{"formula": "triclinic BeInAlTe3Se", "sg": "P1, triclinic", "xc": "rVV10", "computed band gap [eV]": 0.86}
{"formula": "tetragonal ordered Ba0.75Ca0.25Te", "sg": "P4/mmm, tetragonal", "xc": "LDA", "V/N [Å3/atom]": 38.3}
{"formula": "hexagonal YScCS", "sg": "P-6m2, hexagonal", "xc": "HISS", "bulk modulus B [GPa]": 127}
{"formula": "SbRhF6", "sg": "R-3", "xc": "evGW0@PBEsol", "computed band gap [eV]": 3.51}
{"formula": "monoclinic GaCl2I", "sg": "C2/m, monoclinic", "case": "pressurized to 4.5 GPa", "xc": "r²SCAN+D3(BJ)", "V/N [Å3/atom]": 26.7}
{"formula": "orthorhombic ordered HgBr0.75Cl0.75I0.5", "sg": "Fmm2, orthorhombic", "xc": "HSE06+D3(BJ)", "V/N [Å3/atom]": 31.9}
{"formula": "tetragonal Rb2CdGeSe4", "sg": "I-42m, tetragonal", "xc": "r²SCAN+D3(BJ)", "remark": "without LO-TO splitting", "highest Γ-point phonon frequency [cm^-1]": 274}
{"formula": "tetragonal Mo4WRu3", "sg": "I4/mmm, tetragonal", "case": "in the Ta4WRu3 lattice", "xc": "WC", "computed band gap [eV]": 0.00}
{"formula": "monoclinic ordered Si1.5Ge0.5C3", "sg": "Cm, monoclinic", "xc": "r²SCAN", "computed direct band gap [eV]": 1.381}
{"formula": "tetragonal iron platinum", "sg": "P4/mmm, tetragonal", "case": "in the TaPt lattice", "xc": "LDA", "lowest zone-center optical phonon frequency (negative if imaginary) [cm^-1]": 110.7}
{"formula": "Rh2PdZn3", "sg": "P4/mmm", "case": "+1% biaxial strain in the (100) plane", "xc": "PET-OMat-S (machine-learned potential)", "strain-induced change in total energy [meV per atom]": 1.642, "average in-plane normal stress (+ tensile, − compressive) [GPa]": 1.920}
{"formula": "monoclinic Ag3Au3H4F2", "sg": "Cm, monoclinic", "xc": "HSE06", "computed band gap [eV]": 1.09}